Crystal & Case & Theory & Remark & Result \\
\hline
heavily magnesium-doped 3C-SiC (F-43m, doping concentration 3.0×10²¹ cm⁻³, 6.25% C-site substitution) & neutral impurities periodically arranged on sites of 3m symmetry, undoped crystal's r2SCAN cell dimensions, no spin-orbit interaction & TASK on r2SCAN geometries & not checked against measurements; another form is close in energy, and other methods may prefer it & shift on doping of the fourth-lowest level into which the valence band edge splits 1.995 eV; spectral weight of the fourth-lowest level into which the valence band edge splits 8 % \\
thallium-doped Si3Ge (P-4m2) containing 3.8×10²⁰ cm⁻³ of substitutional Tl_Si (1.04% of that sublattice) & ordered alloy, periodic neutral dopants, site beside 2 Si and 2 Ge, undoped r2SCAN lattice, site symmetry mm2, no SOC & LAK on r2SCAN geometries & not checked against measurements; another form is close in energy, and other methods may prefer it; its carriers are neither clearly free nor bound; the valence band edge is ill-defined & shift on doping of the fourth-lowest level into which the valence band edge splits 0.250 eV; spectral weight of the fourth-lowest level into which the valence band edge splits 31 % \\
3C-SiC (F-43m) with Mn on 3.12% of the C sites (1.5×10²¹ cm⁻³) & periodic array of neutral dopants, at the undoped r2SCAN lattice, site symmetry m, no spin-orbit coupling & HSE06 on r2SCAN geometries & not checked against measurements; another form is close in energy, and other methods may prefer it & shift on doping of the fourth-lowest level into which the valence band edge splits (minority spin) 0.547 eV; spectral weight of the fourth-lowest level into which the valence band edge splits (minority spin) 13 % \\